DFT results

We ran r2SCAN on Ni2In-type MnNiGa(10-12) and found that its adsorption energy of H by r2SCAN is -0.636 eV, its adsorption energy of CO by r2SCAN is -1.72 eV and its adsorption energy of H less that of CO by r2SCAN is 1.09 eV. When the (211) surface of GdPd2O4 (I41/a) is calculated with r2SCAN, the adsorption energy of H by r2SCAN is -2.233 eV. We ran r2SCAN on the (110) surface of IrO2 (P42/mnm) and found that its adsorption energy of H by r2SCAN is -1.384 eV. We ran r2SCAN on Hf2MoPd(001) (P4/mmm) and found that its adsorption energy of H by r2SCAN is -0.74 eV, its adsorption energy of S by r2SCAN is -4.12 eV and its adsorption energy of H less that of S by r2SCAN is 3.37 eV. When perovskite Ti3AlN(100) is calculated with r2SCAN, the adsorption energy of H by r2SCAN is -0.803 eV. We ran r2SCAN on Mg4Ag3Tl(001) (P4/mmm) (slab: large) and found that its adsorption energy of H by r2SCAN is -0.078 eV. We ran r2SCAN on MgRuGe(001) (P4/nmm) and found that its adsorption energy of H by r2SCAN is -0.04 eV, its adsorption energy of CH3 by r2SCAN is 0.58 eV and its adsorption energy of H less that of CH3 by r2SCAN is -0.62 eV. We ran r2SCAN on the (11-23) surface of Hf3O (R-3c) and found that its adsorption energy of H by r2SCAN is -1.35 eV. When Ca2CoNi2As3(001) (Immm) is calculated with r2SCAN, the adsorption energy of H by r2SCAN is 0.11 eV, the adsorption energy of O by r2SCAN is -0.42 eV and the adsorption energy of H less that of O by r2SCAN is 0.53 eV. When BaPd2Sn(101) (Pnma) is calculated with r2SCAN, the adsorption energy of H by r2SCAN is -0.74 eV, the adsorption energy of CO by r2SCAN is -1.886 eV and the adsorption energy of H less that of CO by r2SCAN is 1.15 eV. We ran r2SCAN on Pd4GaGe(114) (Pnma) and found that its adsorption energy of H by r2SCAN is -0.59 eV, its adsorption energy of S by r2SCAN is -1.217 eV and its adsorption energy of H less that of S by r2SCAN is 0.63 eV. When O3-NaTiO2(0001) is calculated with r2SCAN, the adsorption energy of H by r2SCAN is -0.236 eV. When Ag2Te2Se (R-3m) is calculated with r2SCAN, the adsorption energy of H by r2SCAN is -0.28 eV, the adsorption energy of OOH by r2SCAN is 4.167 eV and the adsorption energy of H less that of OOH by r2SCAN is -4.44 eV. When NbAu(001) (P4/nmm) (slab: large) is calculated with r2SCAN, the adsorption energy of H by r2SCAN is -0.211 eV. When Hf4PdCu(131) (Cmmm) (slab: large) is calculated with r2SCAN, the adsorption energy of H by r2SCAN is -1.22 eV, the adsorption energy of N by r2SCAN is -3.57 eV and the adsorption energy of H less that of N by r2SCAN is 2.346 eV. When Zr6CO(0001) (R32) is calculated with r2SCAN, the adsorption energy of H by r2SCAN is -1.31 eV. When Pd3Au13(111) (Amm2) is calculated with r2SCAN, the adsorption energy of H by r2SCAN is -0.40 eV, the adsorption energy of OOH by r2SCAN is 4.06 eV and the adsorption energy of H less that of OOH by r2SCAN is -4.46 eV. We ran r2SCAN on Ti8N5 (P-4m2) and found that its adsorption energy of H by r2SCAN is -0.87 eV. When BaPd3Au2 (Cmmm) (slab: large) is calculated with r2SCAN (remark: −0.47 eV and −0.61 eV on other faces), the adsorption energy of H by r2SCAN is -0.82 eV. We ran r2SCAN on BaPt5(10-10) (P6/mmm) and found that its adsorption energy of H by r2SCAN is -0.726 eV, its adsorption energy of CO by r2SCAN is -2.52 eV and its adsorption energy of H less that of CO by r2SCAN is 1.80 eV. When Cu11Sb3(011) (Amm2) is calculated with r2SCAN, the adsorption energy of H by r2SCAN is -0.509 eV. When the (111) surface of U2Ru6B (Fm-3m) is calculated with r2SCAN, the adsorption energy of H by r2SCAN is -1.09 eV, the adsorption energy of CO by r2SCAN is -2.365 eV and the adsorption energy of H less that of CO by r2SCAN is 1.28 eV. We ran r2SCAN on Zr6ZnGa(100) (Fm-3m) (slab: large) and found that its adsorption energy of H by r2SCAN is -1.26 eV, its adsorption energy of O by r2SCAN is -3.79 eV and its adsorption energy of H less that of O by r2SCAN is 2.54 eV. When CaIrO3(130) (Cmcm) is calculated with r2SCAN, the adsorption energy of H by r2SCAN is -0.87 eV, the adsorption energy of CH3 by r2SCAN is -0.08 eV and the adsorption energy of H less that of CH3 by r2SCAN is -0.79 eV.